Simulation summary

1. intermetallic W5Mo [C2/m], +3.6% biaxial strain in the (100) plane: DFT-r2SCAN calculated band gap 0.00 eV
2. intermetallic CrPd [P4/mmm]: SOGGA density of states within about 0.4 eV of the Fermi level 1.153 states/eV per atom, largest spin moment on one atom 2.075 μB, magnetocrystalline anisotropy (positive for an easy axis) 0.032 meV/atom, magnetocrystalline anisotropy per volume (positive for an easy axis) 0.385 MJ/m³, orbital moment of the most magnetic element -0.008 μB
3. scandium nickel silicide Sc3Ni2Si4 [C2/m]: SevenNet-l3i5 (machine-learned potential) volume 15.5 Å³ per atom
4. cesium strontium phosphide CsSrP [P4/nmm]: DFT-r2SCAN bulk modulus 21 GPa